First-principles data

At the r2SCAN+SOC level, a neutral Rh-on-P antisite in LaRh2P2 (P3221) (30-atom cell, from the pure elements) (remark: doubtful: it includes the strain energy of another functional's geometry) shows an E$_{form}$ of 2.20 eV.
At the PBEsol level, Cs$_2$ZnCl$_2$F$_3$ (Cmmm, #65) shows a N(E) within ~0.4 eV of E$_F$ of 0.332 states/eV per atom.